DFT results

formula; space group; system; theory; remark; result; lab value
HfS(110); No. 109; 11.9 Å thick; BEEF-vdW; -; vacuum work function 3.23 eV; -
Pt₄In₇Fe; No. 227; distant dopant pair; TM; doubtful: it includes the strain energy of another functional's geometry; pairwise interaction energy ΔE_int (positive = repulsive) -0.110 eV; -
2H-WSe2; P63/mmc; Li substituting for W, 1 in 18; r2SCAN+rVV10; doubtful: it includes the strain energy of another functional's geometry; ΔE_sub 3.02 eV; -
TaMo4Si3; C2/c; neutral Mo-on-Ta antisite, 32-atom cell, from the pure elements; BEEF-vdW; doubtful: it includes the strain energy of another functional's geometry; E_form -0.18 eV; -
Pd₄CuAl₃(110); No. 123; 10.7 Å thick; SCAN+rVV10; doubtful: it includes the strain energy of another functional's geometry; surface energy per unit area 1.69 J/m2; -
AgZn4; C2/m; (001) surface, 11.0 Å film; HSE12s; -; computed E_gap 0.00 eV; -
Ti₅Se₄; No. 87; bromine incorporated on the selenium sublattice, 1 of 12 replaced; r2SCAN+SOC; -; density of states N(E) averaged over approximately EF ± 0.4 eV 0.708 states/eV per atom; -
Au3Cu; Pmmn; (100) surface, 11.6 Å film; r2SCAN+SOC; -; vacuum work function 5.14 eV; -
La₂CrO₆(001); No. 15; 12.0 Å thick; BEEF-vdW; -; E_vac − E_VBM 5.42 eV; -
PtCuAl₆; No. 47; gold incorporated on the platinum sublattice, doped with 25% gold; DFT-r2SCAN; doubtful: the k-mesh, or the interpolation on it, may be too coarse; "cell length a 2.829 Å; lattice constant b 5.544 Å"; -
Sc₆N₅; No. 12; neutral vacant nitrogen site (site 2 of 3), 33-atom supercell; DFT (LDA); -; density of states N(E) averaged over approximately EF ± 0.4 eV 0.317 states/eV per atom; -
Li₂ZnSiS₄(100); No. 82; 8.3 Å thick; DFT-HSE06; -; computed E_gap 4.08 eV; bulk Li2ZnSiS4 (orthorhombic): band gap 3.9 eV
K₂Pd₂CoS₄; No. 69; -; DFT-PBEsol; -; E_form -0.73 eV/atom; -
WCrCo2; P4/mmm; -; HISS; -; density of states N(E) averaged over approximately EF ± 0.4 eV 0.395 states/eV per atom; -
Sr₂PtPd₃Si₄; No. 21; -; DFT-HSE06; -; density of states N(E) averaged over approximately EF ± 0.4 eV 0.381 states/eV per atom; -
SrMgZn₂Ge₂; No. 164; neutral germanium self-interstitial, 24-atom supercell, referenced to the pure elements; DFT-r2SCAN; doubtful; E_form 2.19 eV; -
Sc5Pd4Au; P4/mmm; -; DFT-r2SCAN; -; density of states N(E) averaged over approximately EF ± 0.2 eV 0.628 states/eV per atom; -
YZn₂Ga; -; thin film exposing the (101̄0) face, with a thickness of about 7 Å, orientation given in the ordered crystal's own axes; PBEsol+U+SOC; doubtful; density of states N(E) averaged over approximately EF ± 0.2 eV 0.503 states/eV per atom; -
MnSi2; I4/mmm; (001) surface, 7.3 Å film; DFT-PBEsol; -; total magnetic moment per atom 0.01 μ_B/atom; -
Mg₂AgF₅; No. 63; chlorine incorporated on the fluorine sublattice (site 3 of 3), 1 of 30 replaced; DFT (LDA); doubtful: it includes the strain energy of another functional's geometry; ΔE_sub 2.21 eV; -
Ag5Al7; P2/m; Si substituting for Al (next to 7 Ag and 5 Al), 1 in 14; DFT-HSE06; -; ΔE_sub 0.72 eV; -
LaIrGe; P213; (001) surface, 9.7 Å film; r2SCAN+D3(BJ)-ATM; -; vacuum work function 3.46 eV; -
Ir₂PtGe₄(001); No. 12; 11.3 Å thick; SOGGA; doubtful: it includes the strain energy of another functional's geometry; surface energy per unit area 1.54 J/m2; -
SnS; No. 19; -; DFT-PBEsol; -; "cell length a 5.848 Å; lattice constant b 5.922 Å; unit cell dimension c 11.11 Å; ρ_calc 5.205 g/cm³; average nearest-neighbour interatomic distance 2.595 Å; shortest interatomic distance 2.594 Å"; SnS (herzenbergite, Pnma): density 5.22 g/cm³
hR24-WB3; R-3m; V substituting for W, 12.5% V; DFT-r2SCAN; -; "cell length a 5.187 Å; unit cell dimension c 9.333 Å; average distance from the dopant site to its 12 nearest neighbors 2.298 Å; change in cell volume per atom -0.869 %"; -
Cu₂CdGeS₃Te(010); No. 8; 15.8 Å thick; HISS+SOC; -; electron affinity 4.14 eV; -
LiVTiSe4; Cm; (010) surface, 3.5 Å film; HISS; doubtful: this k-mesh is coarse for a metal; electron affinity 4.39 eV; -
HfNbN₂; No. 187; tantalum incorporated on the niobium sublattice (site 1 of 2), 1 of 12 replaced; DFT-r2SCAN; -; "cell length a 3.053 Å; unit cell dimension c 16.53 Å; average distance from the dopant site to its 6 nearest neighbors 2.208 Å; change in cell volume per atom -0.047 %"; -
Mg₂MnCoNi₄N₂; No. 139; -; vdW-DF2; not the ground state; volume per atom 12.1 Å3/atom; -
Ta₅Mo(100); No. 12; 14.7 Å thick; DFT-HSE06; -; density of states N(E) averaged over approximately EF ± 0.2 eV 0.645 states/eV per atom; -
ordered Cd₀.₂Zn₀.₈Te(100); No. 82; 4.9 Å thick; DFT-r2SCAN; -; electron affinity 3.37 eV; -
ordered AlTeBr₀.₅I₀.₅; No. 1; -; HSE06+D3; -; reciprocal of the direction-averaged inverse hole effective mass 0.651 m_e; -